{"formula": "scheelite LuVO₄", "case": "N_O center", "xc": "DFT-HSE06", "remark": "further charges may be stable", "transition level above valence band (+3/+1) [eV]": 1.86, "transition level below conduction band (+3/+1) [eV]": 2.31, "transition level above valence band (+1/0) [eV]": 1.96, "transition level below conduction band (+1/0) [eV]": 2.21, "transition level above valence band (0/-1) [eV]": 2.05, "transition level below conduction band (0/-1) [eV]": 2.12}